Computed values

With r²SCAN, we obtain for an O atom (bonded to 2 In and 2 Zn; 2.59 Å from the defect) at an O vacancy with one H 3.4 Å away (charge -1; as H on metal; the missing O was bonded to 4 Zn; the metals nearest to the vacant site are In at 1.8 Å, Zn at 1.9 Å, Zn at 1.9 Å, Zn at 2.7 Å and Zn at 3.1 Å) in a-In-Zn-O (cation ratio In:Zn = 1:3) (remark: not checked against measurements; a learned potential made the glass; it may ionize in a larger cell; metals trap two of the electrons, and in HSE06 such forms are almost never as stable as charge +1; without the cell's charged background, about 0.2 eV higher per unit of positive charge; with the core hole its sign may differ) an initial-state contribution to the O 1s binding energy shift from the average over O atoms in the defect-free film of -0.36 eV and an initial-state oxygen 1s core-electron binding energy minus that of the same atom without the defect of -0.15 eV.

With r²SCAN, we obtain for an O atom (neighbours Ga at 1.85 Å (which has 4 O), Ga at 1.92 Å (5 O), Ga at 1.95 Å (4 O); 3.72 Å from the defect) at interstitial H (charge -1; as H on metal; nearest metals In at 1.9 Å, Ga at 1.9 Å, Zn at 2.6 Å, Ga at 2.8 Å and Zn at 3.1 Å) in amorphous In-Ga-Zn oxide (In:Ga:Zn = 1:4:1) (remark: not checked against measurements; a learned potential made the glass; usually not the lowest form at this charge; includes a lasting rearrangement of the glass; without the cell's charged background, about 0.2 eV higher per unit of positive charge; with the core hole its sign may differ) an initial-state contribution to the O 1s binding energy shift from the average over O atoms in the defect-free film of -0.19 eV and an initial-state oxygen 1s core-electron binding energy minus that of the same atom without the defect of -0.47 eV.

Calculations on an O atom (bonded to 3 In; 3.73 Å from the defect) at interstitial H (charge -1; as a hydroxyl; nearest metals Zn at 2.2 Å, In at 2.3 Å, In at 2.6 Å, In at 2.8 Å and In at 3.4 Å) in a-In-Zn-O (cation ratio In:Zn = 5:1) with r²SCAN (remark: not checked against measurements; a learned potential made the glass; it may ionize in a larger cell; metals trap two of the electrons, and in HSE06 such forms are almost never as stable as charge +1; without the cell's charged background, about 0.2 eV higher per unit of positive charge; with the core hole its sign may differ) yield an initial-state contribution to the O 1s binding energy shift from the average over O atoms in the defect-free film of -0.87 eV and an initial-state oxygen 1s core-electron binding energy minus that of the same atom without the defect of -0.02 eV.

With r²SCAN, we obtain for an O atom (bonded to 3 In and 1 Zn; 2.83 Å from the defect) at interstitial H (charge -1; as a hydroxyl; nearest metals In at 2.5 Å, In at 2.5 Å, Zn at 2.5 Å, In at 2.8 Å and In at 3.0 Å) in amorphous In-Ga-Zn oxide (In:Ga:Zn = 4:1:1) (remark: not checked against measurements; a learned potential made the glass; metals trap two of the electrons, and in HSE06 such forms are almost never as stable as charge +1; includes a lasting rearrangement of the glass; without the cell's charged background, about 0.2 eV higher per unit of positive charge; with the core hole its sign may differ) an initial-state contribution to the O 1s binding energy shift from the average over O atoms in the defect-free film of 0.20 eV and an initial-state oxygen 1s core-electron binding energy minus that of the same atom without the defect of -0.02 eV.

Calculations on an O atom (neighbours In at 2.10 Å (which has 4 O), In at 2.11 Å (5 O), In at 2.17 Å (5 O); 1.89 Å from the defect) at an O vacancy (charge +2; the missing O was bonded to 2 In and 1 Zn; nearest metals In at 2.4 Å, Zn at 2.6 Å, In at 2.8 Å, In at 3.0 Å and In at 3.1 Å) in a-In-Zn-O (cation ratio In:Zn = 2:1) with r²SCAN (remark: not checked against measurements; a learned potential made the glass; without the cell's charged background, about 0.2 eV higher per unit of positive charge; with the core hole its sign may differ) yield an initial-state contribution to the O 1s binding energy shift from the average over O atoms in the defect-free film of 0.48 eV and an initial-state oxygen 1s core-electron binding energy minus that of the same atom without the defect of 0.42 eV.

Calculations on an O atom (bonded to 2 In and 2 Zn; 3.05 Å from the defect) at interstitial H (charge -1; as a hydroxyl; nearest metals Zn at 2.4 Å, Zn at 2.5 Å, In at 2.9 Å, Zn at 3.0 Å and In at 3.1 Å) in a-In-Zn-O (cation ratio In:Zn = 1:2) with r²SCAN (remark: not checked against measurements; a learned potential made the glass; it may ionize in a larger cell; metals trap two of the electrons, and in HSE06 such forms are almost never as stable as charge +1; includes a lasting rearrangement of the glass; without the cell's charged background, about 0.2 eV higher per unit of positive charge; with the core hole its sign may differ) yield an initial-state contribution to the O 1s binding energy shift from the average over O atoms in the defect-free film of 0.07 eV and an initial-state oxygen 1s core-electron binding energy minus that of the same atom without the defect of -0.38 eV.

Calculations on an O atom (bonded to 1 In and 2 Ga; to 3 Ga without the defect; 1.89 Å from the defect) at an O vacancy (charge +2; the missing O was bonded to 2 In and 1 Ga; nearest metals In at 1.6 Å, Ga at 2.6 Å, In at 2.6 Å, Ga at 3.1 Å and Ga at 3.6 Å) in a-In-Ga-O (cation ratio In:Ga = 1:2) with r²SCAN (remark: not checked against measurements; a learned potential made the glass; includes a lasting rearrangement of the glass; without the cell's charged background, about 0.2 eV higher per unit of positive charge; with the core hole its sign may differ) yield an initial-state contribution to the O 1s binding energy shift from the average over O atoms in the defect-free film of 0.18 eV and an initial-state oxygen 1s core-electron binding energy minus that of the same atom without the defect of 0.14 eV.

With r²SCAN, we obtain for an O atom (bonded to 4 Zn; 2.82 Å from the defect) at an O vacancy holding one H (charge -1; as H on metal; the missing O was bonded to 4 Zn; nearest metals Zn at 1.6 Å, Zn at 1.8 Å, Zn at 1.8 Å, Zn at 2.5 Å and Zn at 3.4 Å) in a-Ga-Zn-O (cation ratio Ga:Zn = 1:5) (remark: not checked against measurements; a learned potential made the glass; metals trap two of the electrons, and in HSE06 such forms are almost never as stable as charge +1; without the cell's charged background, about 0.2 eV higher per unit of positive charge; with the core hole its sign may differ) an initial-state contribution to the O 1s binding energy shift from the average over O atoms in the defect-free film of -0.19 eV and an initial-state oxygen 1s core-electron binding energy minus that of the same atom without the defect of -0.20 eV.

Calculations on an O atom (bonded to 2 Ga and 2 Zn; 3.73 Å from the defect) at interstitial H (charge +1; as a hydroxyl; nearest metals Ga at 2.4 Å, Zn at 2.6 Å, Ga at 3.2 Å, Zn at 3.4 Å and Zn at 3.6 Å) in a-Ga-Zn-O (cation ratio Ga:Zn = 1:1) with r²SCAN (remark: not checked against measurements; a learned potential made the glass; includes a lasting rearrangement of the glass; without the cell's charged background, about 0.2 eV higher per unit of positive charge; with the core hole its sign may differ) yield an initial-state contribution to the O 1s binding energy shift from the average over O atoms in the defect-free film of 0.59 eV and an initial-state oxygen 1s core-electron binding energy minus that of the same atom without the defect of 0.16 eV.

With r²SCAN, we obtain for an O atom (bonded to 2 In and 2 Zn; 2.57 Å from the defect) at interstitial H (charge +1; as a hydroxyl; nearest metals In at 2.6 Å, In at 2.6 Å, Zn at 2.7 Å, Zn at 2.7 Å and In at 3.0 Å) in non-crystalline In–Ga–Zn oxide with [In]:[Ga]:[Zn] = 5:1:6 (remark: not checked against measurements; a learned potential made the glass; without the cell's charged background, about 0.2 eV higher per unit of positive charge; with the core hole its sign may differ) an initial-state contribution to the O 1s binding energy shift from the average over O atoms in the defect-free film of -0.35 eV and an initial-state oxygen 1s core-electron binding energy minus that of the same atom without the defect of -0.15 eV.

Calculations on an O atom (bonded to 2 In and 2 Zn; 3.80 Å from the defect) at interstitial H (charge +1; as a hydroxyl; nearest metals In at 2.5 Å, Zn at 2.5 Å, Zn at 2.6 Å, Zn at 2.8 Å and Zn at 2.8 Å) in a-In-Zn-O (cation ratio In:Zn = 1:5) with r²SCAN (remark: not checked against measurements; a learned potential made the glass; includes a lasting rearrangement of the glass; without the cell's charged background, about 0.2 eV higher per unit of positive charge; with the core hole its sign may differ) yield an initial-state contribution to the O 1s binding energy shift from the average over O atoms in the defect-free film of 0.25 eV and an initial-state oxygen 1s core-electron binding energy minus that of the same atom without the defect of 0.13 eV.

With r²SCAN, we obtain for an O atom (bonded to 2 Ga and 1 Zn; to 2 Ga and 2 Zn without the defect; 1.80 Å from the defect) at an O vacancy holding two H (charge +2; as one H on metal and a hydroxyl; the missing O was bonded to 4 Zn; nearest metals Zn at 1.8 Å, Zn at 1.9 Å, Zn at 2.1 Å, Zn at 2.4 Å and Zn at 3.4 Å) in a-Ga-Zn-O (cation ratio Ga:Zn = 1:2) (remark: not checked against measurements; a learned potential made the glass; without the cell's charged background, about 0.2 eV higher per unit of positive charge; with the core hole its sign may differ) an initial-state contribution to the O 1s binding energy shift from the average over O atoms in the defect-free film of 0.07 eV and an initial-state oxygen 1s core-electron binding energy minus that of the same atom without the defect of -0.02 eV.

With r²SCAN, we obtain for an O atom (bonded to 2 In and 2 Ga; 3.62 Å from the defect) at interstitial H (charge -1; as H on metal; nearest metals In at 1.8 Å, Ga at 2.4 Å, Ga at 2.9 Å, In at 2.9 Å and Zn at 3.0 Å) in amorphous In-Ga-Zn oxide (In:Ga:Zn = 3:2:1) (remark: not checked against measurements; a learned potential made the glass; usually not the lowest form at this charge; without the cell's charged background, about 0.2 eV higher per unit of positive charge; with the core hole its sign may differ) an initial-state contribution to the O 1s binding energy shift from the average over O atoms in the defect-free film of 0.17 eV and an initial-state oxygen 1s core-electron binding energy minus that of the same atom without the defect of -0.18 eV.

Calculations on an O atom (neighbours Ga at 1.87 Å (which has 4 O), Zn at 2.08 Å (4 O), In at 2.18 Å (6 O), In at 2.40 Å (6 O); 2.6 Å from the defect) at an O vacancy (charge +2; the missing O was bonded to 1 In and 2 Ga; nearest metals In at 2.4 Å, Ga at 2.4 Å, Zn at 2.7 Å, Zn at 2.8 Å and Zn at 3.0 Å) in non-crystalline In–Ga–Zn oxide with [In]:[Ga]:[Zn] = 1:2:1 with r²SCAN (remark: not checked against measurements; a learned potential made the glass; without the cell's charged background, about 0.2 eV higher per unit of positive charge; with the core hole its sign may differ) yield an initial-state contribution to the O 1s binding energy shift from the average over O atoms in the defect-free film of 0.28 eV and an initial-state oxygen 1s core-electron binding energy minus that of the same atom without the defect of 0.36 eV.

Calculations on an O atom (bonded to 2 Ga and 1 Zn; 3.63 Å from the defect) at an O vacancy holding one H (charge -1; as H on metal; the missing O was bonded to 3 Ga; nearest metals Ga at 1.7 Å, Ga at 1.8 Å, Ga at 2.2 Å, Zn at 2.9 Å and Ga at 3.1 Å) in a-Ga-Zn-O (cation ratio Ga:Zn = 2:1) with r²SCAN (remark: not checked against measurements; a learned potential made the glass; metals trap two of the electrons; without the cell's charged background, about 0.2 eV higher per unit of positive charge; with the core hole its sign may differ) yield an initial-state contribution to the O 1s binding energy shift from the average over O atoms in the defect-free film of 0.06 eV and an initial-state oxygen 1s core-electron binding energy minus that of the same atom without the defect of 0.04 eV.

Calculations on an O atom (bonded to 1 Ga and 2 Zn; 3.31 Å from the defect) at interstitial H (charge +1; as a hydroxyl; nearest metals Ga at 2.3 Å, Zn at 2.4 Å, Zn at 2.4 Å, Ga at 2.7 Å and Zn at 2.7 Å) in non-crystalline In–Ga–Zn oxide with [In]:[Ga]:[Zn] = 1:3:2 with r²SCAN (remark: not checked against measurements; a learned potential made the glass; without the cell's charged background, about 0.2 eV higher per unit of positive charge; with the core hole its sign may differ) yield an initial-state contribution to the O 1s binding energy shift from the average over O atoms in the defect-free film of -0.07 eV and an initial-state oxygen 1s core-electron binding energy minus that of the same atom without the defect of 0.07 eV.